Calculated properties

Al diffusion along the Σ13 (431)[-111] symmetric tilt grain boundary in fcc Cu by PBEsol (remark: the same calculation in r2SCAN missed its lab check) → energy of Al in the substitutional position above its ground-state configuration there 0.00 eV, energy of the Al_Cu–V_Cu pair relative to the most stable Al state there 0.18 eV, interstitial or interstitialcy Al defect energy, with the most stable Al state there as zero 0.21 eV